With PBE+D3(BJ), we obtain for TiPd2Te4Se2 (space group P3m1) a unit-cell parameter a of 3.848 Å, a c-axis lattice parameter of 16.14 Å, a density of 7.456 g/cc, a mean nearest-neighbour (NN) spacing of 2.652 Å and an average interlayer spacing of 16.14 Å.

Calculations on InNi6Fe (space group P4/mmm, No. 123) with MACE-MPA-0 (machine-learned potential) yield a bulk modulus of 174 GPa.

Calculations on the (100) surface of K2PtH4 (space group I4/mmm) (14.2 Å film) with BLYP yield an EA of 2.18 eV.

Calculations on the (11-20) surface of CoNiSi4 (space group R-3m) (5.7 Å film) with DFT-PBEsol yield a work function of 4.94 eV.

With DFT-PBE, we obtain for ordered CdS0.5Se0.5 (space group R-3m, No. 166) a unit-cell parameter a of 3.973 Å, a c-axis lattice parameter of 19.50 Å, a density of 6.275 g/cc, a mean nearest-neighbour (NN) spacing of 2.794 Å and a closest atom–atom distance of 2.776 Å.

With DFT-PBE, we obtain for Cd2HgZn2Se5 (space group Cm) (remark: doubtful: the gap is so narrow that the bands may be inverted) a hole effective mass (harmonic mean over directions) of 0.090 m_e.

Calculations on ordered Sc0.8Al0.2N (space group I4/m, No. 87) with PET-OMAD-S (machine-learned potential) yield a shear modulus (VRH average) of 158.0 GPa, a Young's modulus E in the Hill approximation of 378.7 GPa, a second-order elastic constant C11 of 413.6 GPa, a second-order elastic constant C12 of 113.6 GPa, a second-order elastic constant C13 of 106.6 GPa and a second-order elastic constant C33 of 400.9 GPa.

With DFT (LDA), we obtain for Zn_Pt in orthorhombic PtSi (Zn doping level: 25%) a DOS within ~0.4 eV of EF of 0.300 states/eV per atom.

Calculations on In2GaTe3 (space group Immm) with MACE-MPA-0 (machine-learned potential) yield a min. optical phonon freq. at Γ (imag. as negative) of 25.75 cm^-1.

Calculations on ordered In0.75Ga0.25Se (space group Cm, No. 8) with PBE+D3(BJ) yield an average interlayer spacing of 8.231 Å.

Calculations on the (110) surface of Sn (space group Ia-3) (8.4 Å film, hydrogen-capped) with DFT-PBEsol yield a VBM depth below vacuum of 4.47 eV.

Calculations on a sheet of 3R-WS2 (space group R3m) (2 layers) with r2SCAN+rVV10 yield an electron effective mass m* of 0.30 m_e.

With DFT-PBE, we obtain for a neutral As-on-Pt antisite in PtAs2 (space group P-3m1) (27-atom cell, As-rich) (remark: doubtful: it includes the strain energy of another functional's geometry) a defect formation energy of 0.60 eV.

Calculations on GeHfSn4N8 (space group Pm, No. 6) with DFT-PBE yield a density of 6.064 g/cc, a mean nearest-neighbour (NN) spacing of 1.997 Å, a unit-cell parameter a of 8.620 Å, a lattice parameter b of 3.422 Å, a c-axis lattice parameter of 8.822 Å and a lattice parameter β (conventional cell) of 118.1 degrees.

With PBEsol+U, we obtain for the (10-10) face of NiMgO2 (space group R-3m, No. 166) (slab thickness = 3.5 Å) (remark: doubtful: it includes the strain energy of another functional's geometry) an E_surf of 2.11 J/m^2.

Calculations on the (11-20) face of GaBAs2 (space group R3m, No. 160) (slab thickness = 11.2 Å) with HSE06@PBE yield a calculated band gap of 0.95 eV.